Calculated properties

With HISS, we obtain for La3Cu [Pnma] a calculated band gap of 0.00 eV.